DFT results

We ran optPBE-vdW on S substituting for Se in Mg2SeTe in R3m (1 in 16) (remark: doubtful: it includes the strain energy of another functional's geometry) and found that its substitution energy is -0.41 eV.

We ran MS-PBEl on Se substituting for As (8-fold site) in KCd4As3 in R-3m (1 in 12) (remark: doubtful: it includes the strain energy of another functional's geometry) and found that its substitution energy is -0.24 eV.

When Si substituting for Ga in InGaAl2P4 in Pmm2 (1 in 4) is calculated with PET-OMat-S (machine-learned potential), the substitution energy is 0.71 eV.

When Cd_Pd in Ag2PdSn in #187 (1 in 9) is calculated with PET-OMat-S (machine-learned potential), the substitution energy is -0.64 eV.

When Hg_Zn in ordered Cd0.5Zn0.5S0.75Se0.25 in #38 (1 in 8) is calculated with DFT (PBEsol), the substitution energy is 1.17 eV.

When In substituting for Cd (next to 4 Te) in Cd2Zn3S2Te3 in Cm (1 in 6) is calculated with r2SCAN+D3(BJ)-ATM (remark: doubtful), the substitution energy is 0.90 eV.

We ran DFT (r2SCAN) on C substituting for N (next to 2 Hf, 3 Sc and 1 Zr) in Sc4Hf3ZrN8 in R-3m (1 in 16) and found that its substitution energy is 1.86 eV.

We ran PET-OMat-S (machine-learned potential) on Cd_Ti in 1T-titanium diselenide (1 in 9) (remark: doubtful: it includes the strain energy of another functional's geometry) and found that its substitution energy is 3.61 eV.